- AlCuGeSe4 [I-4]: r²SCANh V/N 23.3 Å³/atom
- wollastonite (CaSiO3) [P-1]: r2SCAN D_calc 2.91 g/cc, energy relative to competing phases -28 meV atom⁻¹, cohesive energy of the solid 6.33 eV/atom; vs observed: density 2.9 g/cm³ (wollastonite 1A, X-ray density)
- CaMg8Al4 intermetallic [I4/mmm]: r2SCAN B_0 48 GPa
- O5Te2Tl2 [P2_1/c]: r²SCAN+rVV10 formation energy -1.07 eV/atom